First-principles data

Crystal & Space group & Case & Theory & Remark & Result \\
\hline
free-standing rutile (P42/mnm) TiO$_{2}$(110) slab with 6 cation layers & - & 2×1 cell, bare, doped with 1 Al for Ti and 1 F for O per 38 Å² cell, dopants in the middle layers & r²SCAN+rVV10 & not checked against measurements & solution energy (taking up corundum and HF and giving off rutile TiO2 and H2O) -0.448 eV per Al; absolute difference in vacuum-level step between the doped and undoped films 0.20 eV \\
tetragonal P42/nmc phase of Hf$_{0.5}$Zr$_{0.5}$O$_{2}$ with 3.12% of the O sublattice left vacant without charge compensation & - & clamped to the polar phase's (001) plane at -2% biaxial strain, in its own lowest orientation, one quasi-random Hf16Zr16O62 cell & HSE06 on r²SCAN+rVV10 geometries & not checked against measurements & theoretical band gap (counting any defect levels) 1.9 eV \\
cubic diamond (C) & - & aluminum–tin defect pair (Al$_{\mathrm{C}}$–Sn$_{\mathrm{C}}$), in its lowest form at each charge & DD-r²SCAN & the pair may not be bound & (0/-) defect level above the top of the valence band 3.78 eV; pressure coefficient of the (0/-1) charge transition level with respect to the valence band edge 6 meV/GPa; ∂(E$_{CBM}$ − ε(0/-1))/∂P 0 meV/GPa \\
amorphous Al2O3 with 7.2 F per nm² & - & ligand transfer F* + Zn(CH3)2 → CH3* + ZnF(CH3), which hands CH3 to a top Al atom (originally bonded to 2 O and 2 F), 1.11 nm² cell & HSE06-D3(BJ)//r²SCAN+rVV10 & not checked against measurements; one patch of a glass that a learned potential made; the surface is metastable, as it has a lower form & most strongly bound state energy found, relative to the isolated reactants -1.20 eV; reaction energy from the most strongly bound state found to the separated products 1.87 eV \\
HfZrO4 & P-1 & interstitial Cr, an ordered alloy & DD-RSH-CAM & a lower state may be missing; less sure for a partly filled d or f shell; a charge may not be stable; the carriers may be the host's own; this method missed its lab check & (-/3-) defect level above the top of the valence band 6.52 eV; (-/3-) defect level below the bottom of the conduction band 0.00 eV \\
clean InAs(001)-β2(2×4) & - & reaction PH3(g) → PH2* + H* (dissociative adsorption; PH2 goes to the In atom and H to the As atom) at a threefold atom at the trench's edge and the dimer atom that it bears (bare In and bare As), 2.96 nm² cell & HSE06-D3(BJ)//r²SCAN+rVV10 & not checked against measurements & E$_{ads}$ before reaction (negative = bound) -0.80 eV; reaction energy with the separated reactants as the zero of energy, to the product -0.76 eV \\
gaseous Fe(OH)(Me-amd) & - & name: (N,N'-dimethylacetamidinato)(hydroxo)iron & binary-encounter-Bethe (BEB) theory on G0W0 levels//ωB97X-D3(BJ) & not checked against measurements & total EI cross section (50 eV) 19.7 Å²; total EI cross section (70 eV) 21.3 Å²; total EI cross section (100 eV) 21.2 Å²; total EI cross section (200 eV) 17.7 Å²; total EI cross section (500 eV) 10.9 Å²; total EI cross section (1000 eV) 6.72 Å² \\
splitting of surface-bound HI into hydrogen and iodine adatoms on the (111) face of rhodium already carrying 3.0 CH$_{2}$CHCH$_{2}$ per square nanometer & - & 1.01 nm² cell & optB88-vdW//rev-vdW-DF2 & not checked against measurements; an adsorbed state may be short-lived & surface reaction energy ΔE, each adsorbate in its own cell -1.94 eV \\